Within harmonic transition-state theory on r²SCAN+rVV10//rev-vdW-DF2, cyclo[C(CHCH)CH(O)CHCHCHCH]_ad + O_ad → cyclo[C(CHC)CH(O)CHCHCHCH]_ad + OH_ad on the (10-11) surface of Ru (remark: the same calculation in rev-vdW-DF2 missed its lab check on barriers) is found to have a log10 of the forward rate constant in s⁻¹ (200 °C, per site at unit coverages) of -0.1, a log10 of the forward rate constant in s⁻¹ (300 °C, per site at unit coverages) of 2.1, a log10 of the forward rate constant in s⁻¹ (400 °C, per site at unit coverages) of 3.7 and a log10 of the backward rate constant in s⁻¹ (300 °C, per site at unit coverages) of 2.8. the elementary step SiI2CH3* + * → SiICH3* + I* on Mo(110) was studied in harmonic transition-state theory on r²SCAN+rVV10//rev-vdW-DF2 (remark: the same calculation in rev-vdW-DF2 missed its lab check on barriers; the saddle is mainly another motion than the bond's breaking; a reactant or product has no intact minimum; further bonds break past the saddle), where its log10 of the forward rate constant in s⁻¹ (200 °C) equals 11.5, its log10 of the forward rate constant in s⁻¹ (300 °C) equals 11.7 and its log10 of the forward rate constant in s⁻¹ (400 °C) equals 11.8.